Computed values

- double perovskite Ba2MnWO6 (Fm-3m), at 600 K: r2SCAN+U median mean free path Λ of thermal energy carriers 6.4 nm, median v_g of heat-carrying phonons 2.6 km/s, median τ_ph (heat carriers) 2.8 ps
- 4H-barium ruthenate, temp. 300 K: r²SCAN median mean free path Λ of thermal energy carriers 14 nm, median v_g of heat-carrying phonons 2.2 km/s, median τ_ph (heat carriers) 6.6 ps
- B-holmium oxide, temp. 300 K: r²SCAN median mean free path Λ of thermal energy carriers 31 nm, median v_g of heat-carrying phonons 2.8 km/s, median τ_ph (heat carriers) 10 ps
- GaTe (gallium telluride) (R-3m), temp. 600 K: r2SCAN+rVV10 median mean free path Λ of thermal energy carriers 40 nm, median v_g of heat-carrying phonons 1.8 km/s, median τ_ph (heat carriers) 20 ps
- KYGeS4 (P21), temp. 300 K: r2SCAN+rVV10 median mean free path Λ of thermal energy carriers 16 nm, median v_g of heat-carrying phonons 2.3 km/s, median τ_ph (heat carriers) 6.3 ps
- LaAs2P3 (P21/m), at 600 K: r²SCAN median mean free path Λ of thermal energy carriers 4.9 nm, median v_g of heat-carrying phonons 2.2 km/s, median τ_ph (heat carriers) 2.3 ps
- LaPO4 (lanthanum phosphate) (P6222), temp. 300 K: r²SCAN median mean free path Λ of thermal energy carriers 29 nm, median v_g of heat-carrying phonons 2.8 km/s, median τ_ph (heat carriers) 8.9 ps
- BaSrMnSe3 (Pnma), at 300 K: r2SCAN+rVV10 median mean free path Λ of thermal energy carriers 13 nm, median v_g of heat-carrying phonons 1.8 km/s, median τ_ph (heat carriers) 7.3 ps